According to optPBE-vdW, Rh2InSi [P4/mmm] has a volume of 15.2 Å³/atom.

At the r²SCAN level, SnAgZr [I4mm] shows a calculated band gap of 0.00 eV.

According to r2SCAN+SOC, ZnPd3Mg2 [P4/mmm] has a volume of 15.1 Å³/atom.

According to GGA-PBEsol, Mo4TiNb [P3m1] has a phonon-limited resistivity at 300 K of 8.2 μΩ cm.